Simulation summary

Q: What does MACE-MPA-0 (machine-learned potential) give for Pb replacing Sb (site 2 of 2) in a sheet of Bi2Sb2SeSTe4 (1 in 4)?
A: The substitution energy E_sub is -0.3 eV.

Q: What does DFT (LDA) give for a (10-10)-oriented surface of hexagonal CaGa2 intermetallic (space group P6_3/mmc) (3.9 Å film)?
A: The mean density of states in a window of roughly ±0.2 eV centred on EF is 0.761 states/eV per atom.